First-principles data

Within r2SCAN, tetragonal Y$_{5}$As$_{4}$P [I4/m] is found to have an E$_{f}$ of -1.82 eV atom⁻¹.

Within r2SCAN, tetragonal Y$_{4}$Ag$_{3}$Zn [P4/mmm] is found to have an E$_{f}$ of -0.34 eV atom⁻¹.

Within r2SCAN, rhombohedral Zr$_{3}$NbFe$_{8}$ [R3m] is found to have an E$_{f}$ of -0.14 eV atom⁻¹.

Within r2SCAN+U, BaLa4Mn5O15 [C2/m] is found to have an E$_{f}$ of -2.91 eV atom⁻¹.

C14H10Hg2S2 [P-1] was studied in r2SCAN+rVV10, where its E$_{f}$ equals 0.25 eV atom⁻¹.

orthorhombic Ba$_{3}$Ca(CN$_{2}$)N$_{2}$ [Pnma] was studied in r2SCAN, where its E$_{f}$ equals -0.83 eV atom⁻¹.

monoclinic AuSn$_{6}$Se$_{3}$S$_{2}$ [C2/m] was studied in r2SCAN+rVV10, where its E$_{f}$ equals -0.36 eV atom⁻¹.

orthorhombic Mg$_{6}$PdCu$_{2}$ [Immm] was studied in r2SCAN, where its E$_{f}$ equals -0.21 eV atom⁻¹.

Within r2SCAN+U+rVV10, orthorhombic Tl$_{2}$MnBr$_{3}$Cl [Immm] is found to have an E$_{f}$ of -1.15 eV atom⁻¹.

Sr3Ir4In4 [I-43m] was studied in r2SCAN, where its E$_{f}$ equals -0.45 eV atom⁻¹.

Within r2SCAN, hexagonal FeCu$_{3}$ [P$\bar{6}$m2] is found to have an E$_{f}$ of 0.10 eV atom⁻¹.

orthorhombic La$_{2}$PtZn$_{3}$ [Pmm2] was studied in r2SCAN, where its E$_{f}$ equals -0.67 eV atom⁻¹.